formula; symmetry; method; VB1–VB2 splitting [eV]
Fr3Li2F5; Fmm2; r2SCAN; 0.00